Simulation summary

According to DD-r2SCAN, a scandium substitutional on hafnium neighboring a silicon substitutional on hafnium in baddeleyite-type HfO2 (most stable geometry for each charge state) (remark: the supercell may bias an open shell's anisotropy; not checked against measurements) has a change in formation energy per unit tensile biaxial strain in the (001) plane for charge state -2 with the Fermi level at the valence band maximum of -69 meV/% and a rate of change of formation energy with axial tensile strain, stress applied along [100] only, charge -2, electron chemical potential at the valence band maximum of -141 meV/%.

At the DFT-HSE06 level, a carbon substitutional on aluminum neighboring an yttrium substitutional on aluminum in α-Al2O3 [R-3c, No. 167] (most stable geometry for each charge state) (remark: the supercell may bias an open shell's anisotropy; not checked against measurements) shows a slope of the defect formation energy versus biaxial strain in the (001) plane (tensile positive) for charge state 0 of -215 meV/%, a strain derivative of the defect formation energy for uniaxial stress along [100] (tensile strain positive), charge state 0, minimum over defect orientations of -115 meV/% and a highest slope of formation energy vs. tensile strain among defect orientations, uniaxial stress along [100], charge 0 of -32 meV/%.